First-principles data

## LiTi₄N₅ in No. 12
r2SCAN meta-GGA results
ΔE_f: -1.8 eV/atom

## NaAlP₂S₆ in No. 163
HSE06 hybrid DFT results
calculated VBM–CBM gap: 3.6 eV

## CaLaCrTiO6 in P21, (11-2) surface
r2SCAN+U results
surface energy per unit area: 1.4 J m-2

## Mg₃V₄(PO₄)₆ in No. 2
r2SCAN+U results
ΔE_f: -2.7 eV/atom

## Sc₄C₃ in No. 220
r2SCAN meta-GGA results
calculated VBM–CBM gap: 0.6 eV

## YNi2Ga5 in Immm
GGA-PBEsol results
shear modulus: 52 GPa
Young's modulus E: 134 GPa

## tribarium tungstate (Ba₃WO₆) in No. 225
r2SCAN meta-GGA results
V/N: 17 A^3/atom

## lanthanum diphosphide (LaP₂) in No. 9
r2SCANh results
ΔE_f: -1.3 eV/atom

## 211 MAX phase Nb₂AlC
G₀W₀@r2SCAN results
hot-electron lifetime at 2 eV (G0W0): 8.3 fs
electron λ_inel (2 eV, G₀W₀): 3.1 nm
electron λ_inel (5 eV, G₀W₀): 0.8 nm
τ_h at 2 eV (G₀W₀): 9.0 fs
hot-hole inelastic mean free path λ_h at 2 eV from one-shot GW: 2.7 nm

## low-temperature covellite (copper(II) sulfide)
r2SCAN meta-GGA results
magnetization M: 0.0 μB/atom

## Pb₃Bi in No. 221
Meep, on r2SCAN results
WGP extinction ratio at 248 nm: 18.2 dB
wire-grid transmission for the passed polarisation at 248 nm: 60 %

## Ba2HfO4 in I4/mmm
r2SCAN meta-GGA results
optical dielectric constant calculated with r2SCAN: 4.08